First-principles data

## Cu interstitial near the amorphous Al2O3/amorphous InGaZnO4 interface, host a-InGaZnO4, depth from interface 1: 1.2 Å, bonded neighbors: 4 O at q = +3, 3 O at q = +1
DFT-HSE06 results
remark: one site in one model; one charge is only metastable; the glass itself may hold the carrier; not converged with the cell's size
vertical level above valence band of amorphous InGaZnO4 (charge +3 to +2): 1.17 eV
relaxation energy after the vertical transition (charge +3 to +2): 1.24 eV
mass-weighted displacement ΔQ between the charge states (+3/+2): 4.3 amu^½ Å